Calculated properties

| compound | symmetry | theory | high-frequency dielectric constant ε_∞ | n | birefringence δ | sub-bandgap reflectance | electronic polarizability volume [Å³ per formula unit] | experimental value |
|---|---|---|---|---|---|---|---|---|
| HfTiO4 | I41md | HSE06 | 4.99 | 2.23 | 0.144 | 0.146 | 9.39 | HfTiO4 (orthorhombic, Pbcn): refractive index 2.08 (film, at 550 nm, as deposited, XPS Hf:Ti 0.48:0.52) |